zinc-blende silicon carbide, Ca_Si, q = +1, spin state 2S = 3 by HSE06 (remark: from a small supercell, whose images affect the defect strongly) -> d_Ca–C (4 nearest C) 2.24 angstrom, spring constant along the Ca–C axis for each of the 4 nearest C atoms 7.5 eV/Å²